free-standing Hf₀.₅Zr₀.₅O₂ slab (parent phase: polar orthorhombic Pca21, orientation: (001), cation layers: 6), polar axis c, Hf and Zr in alternate planes, with 1 HF taken up on each face per 26 Å² cell, faces named by its polarization as cut
functional: r2SCAN+rVV10
remark: not checked against measurements; the film left that phase as it relaxed, and what it became depends on the search; sensitive to the arrangement of H
electron potential energy in vacuum outside the positive polar surface minus that outside the negative one: -0.36 eV